Pd3Au4Zn2 (Immm) by r2SCAN → D(EF) 0.30 per eV per atom
Sc2MgRh3 (P-3m1) by r2SCAN → D(EF) 0.30 per eV per atom
SnAu2Mg7 (I4/mmm) by r2SCAN → D(EF) 0.31 per eV per atom
Pd6La2Si (P-3m1) by r2SCAN → D(EF) 0.58 per eV per atom
Ni3Fe3Si2 (Pmmm) by r2SCAN → D(EF) 0.54 per eV per atom
RhLa3Se2 (I4/mmm) by r²SCAN+rVV10 → D(EF) 0.67 per eV per atom
GaZr2P (Cmcm) by r2SCAN → D(EF) 0.39 per eV per atom
CoRh3 (P63/mmc) by r2SCAN → D(EF) 0.78 per eV per atom
Li3Rh2Zn (Fddd) by r2SCAN → D(EF) 0.38 per eV per atom
Nb4VMo (P-3m1) by r2SCAN → D(EF) 1.06 per eV per atom
Bi4Au2Pt (Cmmm) by r²SCAN+rVV10 → D(EF) 0.43 per eV per atom
SnIn3Mg2 (Fmmm) by r2SCAN → D(EF) 0.34 per eV per atom
NiSiAsP2 (Cm) by r2SCAN → D(EF) 0.30 per eV per atom
InAg2Ba4 (R-3m) by r2SCAN → D(EF) 0.64 per eV per atom
Ta16Li15O48 (R3) by r2SCAN → D(EF) 0.17 per eV per atom
Rh5TiSc2Si2 (P4/mbm) by r2SCAN → D(EF) 0.40 per eV per atom
Zn2ScY3 (Pmc2_1) by r2SCAN → D(EF) 0.32 per eV per atom
Ni8La16O33 (I-4) by r²SCAN+U → D(EF) 0.042 per eV per atom
PtNi (I4_1/amd) by r2SCAN → D(EF) 1.05 per eV per atom
Cu6CoF12 (P-1) by r²SCAN+U → D(EF) 0.36 per eV per atom
Au6MgBa12 (Im-3) by r2SCAN → D(EF) 0.91 per eV per atom
Sn9Au7Sr4 (P-4m2) by r2SCAN → D(EF) 0.34 per eV per atom
ZnPd3Mg2 (Cmmm) by r2SCAN → D(EF) 0.24 per eV per atom
TaW8Mo3 (C2/m) by r2SCAN → D(EF) 0.34 per eV per atom